Calculated properties

[r2SCAN+U] AgCoF₆Sc [P-31c]: E_above_hull = 54 meV per atom, density ρ = 4.18 g/cc
[HSE06] Li2PbTcCl8 [P-1]: theoretical min. direct gap = 2.67 eV
[r²SCAN] Au₃CuTi₄ [P4mm]: 3d orbital population per Ti atom (occupied states) = 2.9, E_F-referenced center of mass of the occupied Ti 3d partial DOS = -1.49 eV, 3d orbital population per Cu atom (occupied states) = 9.7, E_F-referenced center of mass of the occupied Cu 3d partial DOS = -3.02 eV, 5d orbital population per Au atom (occupied states) = 9.6, E_F-referenced center of mass of the occupied Au 5d partial DOS = -5.34 eV
[HSE06] AsF₆FeK [C2]: theoretical min. direct gap = 4.14 eV
[r²SCAN] InPd₁₄Zr [P4/mmm]: real relative permittivity (n² − k²) at 633 nm = -6.9, ε_2 at 633 nm = 21
[r²SCAN] V4CrSi3 [I4/mcm]: cell volume per atom = 13 Å^3/atom
[r²SCAN] BaCd2Ti2O7 [Imm2]: electron effective mass m_e* along the c direction = 0.63 mₑ, conduction-band effective mass along a = 0.72 mₑ, electron effective mass along the b axis = 1.1 mₑ
[r2SCAN+U] Co₆F₁₁O [Amm2]: band gap pressure coefficient = -24.8 meV/GPa, theoretical ∂E_g/∂(ln V) = 2.96 eV, d ln M/d ln V = 0.12, bulk modulus under hydrostatic loading = 119 GPa